{"formula": "monoclinic gallia", "case": "V_O center, charge +1, spin 1/2, on the O site with 3 Ga at a mean 1.91 Å, about Cs symmetry, nucleus: O with 4 Ga at 1.87 to 2.07 Å, 1.87 Å from the atom with the most spin", "xc": "HSE06", "remark": "this charge is never the stable one", "Np↑ − Np↓ in the atom's PAW sphere [electrons]": 0.028}